Ga4P3As in P3m1, +1% biaxial strain in the (11-20) plane by SCAN+rVV10 -> calculated band gap 1.28 eV [measured: GaP0.75As0.25 (alloy, F-43m): band gap = 2.12 eV (300 K, indirect, single-crystal epitaxial film, optical measurement)]
B₂PSb in R3m, +1.5% axial strain along [0001] at fixed cross-section by DFT-HSE06 -> calculated band gap 0.85 eV
rhombohedral perovskite BiAlO₃, +2.4% biaxial strain parallel to (112̄0), zero out-of-plane strain by DFT-r2SCAN -> calculated band gap 3.39 eV
Mn₂AlSi in P4/mmm by DFT-HSE06 -> calculated band gap 0.00 eV
Fr₂NaScBr₂Cl₄ in I4/mmm, in the unit cell of Fr₂AgScBr₂Cl₄ by PBE0 -> calculated band gap 5.81 eV
RbNaTeCl₆ in P312 by vdW-DF-cx -> calculated band gap 3.15 eV
PdPtF₆ in R3̄ by DFT-HSE06 (remark: doubtful: it relaxed to a cell whose proportions differ from the given one's by over 8%) -> calculated band gap 0.00 eV
NaAg₄Cl₅ in I4/mmm by DSH+SOC -> calculated band gap 4.00 eV
BaNiO₃ in P6₃mc by DFT-PBEsol -> calculated band gap 1.06 eV
Y2C in Cmcm by SOGGA -> calculated band gap 0.00 eV [measured: Y2C (R-3m): band gap = 0 eV (metallic, no gap)]
PbO2 in Pnnm by HISS -> calculated band gap 1.20 eV [measured: PbO2 (β, P42/mnm): optical gap = 1.7 eV]
ordered Rb₀.₂₅K₀.₅Na₀.₂₅I in P2/m by DFT-PBEsol -> calculated band gap 3.62 eV